Calculated properties

r²SCAN gives a B$_{\mathrm{C}}$-O$_{\mathrm{i}}$ pair in 4H-silicon carbide (4H polytype, charge +1, Cs symmetry, local vibrational mode: the highest of 4, mainly a stretch of O-B) a change in harmonic vibrational frequency upon ¹⁸O labeling of the ¹⁶O atom of the defect of -24.3 cm-1 and a harmonic vibrational frequency shift on substituting ¹⁰B for the defect's ¹¹B of 36.6 cm-1.